Simulation summary

Cs2PtP2 (C2/m) by HSE06 → calculated band gap 0.00 eV